Calculated properties

Cs2Rb2OBr2 [I4/mmm] / r2SCAN / E_mix (ref. Rb₄OBr₂ and Cs₄OBr₂, both I4/mmm) -30.34 meV per atom